At the PBEsol level, Zn4CoHf5 [P4/mmm] shows an elastic tensor component C33 of 157.4 GPa, an elastic tensor component C44 of 25.93 GPa, a Poisson's ratio (Voigt–Reuss–Hill average) of 0.385, a vL (polycrystal) of 3.875 km/s, an aggregate shear-wave velocity VS of 1.674 km/s and a Debye characteristic temperature from elastic data of 219.8 K.
At the r2SCAN level, MgYRh2Si2 [P-3m1] shows an elastic tensor component C33 of 183.4 GPa, an elastic tensor component C44 of 63.28 GPa, a Poisson's ratio (Voigt–Reuss–Hill average) of 0.272, a vL (polycrystal) of 5.842 km/s, an aggregate shear-wave velocity VS of 3.271 km/s and a Debye characteristic temperature from elastic data of 423.4 K.
According to r2SCAN, Ni2Pd3Ba [P6/mmm] has an elastic tensor component C33 of 202.3 GPa, an elastic tensor component C44 of 56.03 GPa, a Poisson's ratio (Voigt–Reuss–Hill average) of 0.330, a vL (polycrystal) of 4.400 km/s, an aggregate shear-wave velocity VS of 2.218 km/s and a Debye characteristic temperature from elastic data of 284.9 K.
According to PBEsol, Al4Ru5W [P4/mmm] has an elastic tensor component C33 of 353.3 GPa, an elastic tensor component C44 of 135.5 GPa, a Poisson's ratio (Voigt–Reuss–Hill average) of 0.294, a vL (polycrystal) of 6.250 km/s, an aggregate shear-wave velocity VS of 3.374 km/s and a Debye characteristic temperature from elastic data of 471.1 K.